formula, functional, remark, minimum energy thermochemically required for the reaction at 0 K [eV]
the gas-phase dissociative electron attachment e⁻ + ZnCl2(PMe3) → ZnCl(PMe3)⁻ (as loosely held pieces) + Cl, PBE0-D3(BJ)//ωB97X-D3(BJ), not checked against measurements, 3.09
"dissociative electron ionisation of an isolated CHFCl molecule into CHCl⁺, atomic fluorine and 2 outgoing electrons", ωB97M-V//ωB97X-D3(BJ), not checked against measurements, 13.95